First-principles data

* monoclinic hafnia in P21/c, S replacing O, 3-fold Hf-coordinated O site, mean distance 2.08 Å, total magnetic moment 0 μB for q = +6 and 1 μB for q = +5, metastable configuration for q = +6: r2SCAN (remark: it has rearranged away from the named sites; the same atoms are lower as another defect; one charge is never the lowest (negative U); an unsure charge correction; the host also self-traps holes; such energies were too low in their lab check) vertical photoionization energy (hole release from charge +6) 2.76 eV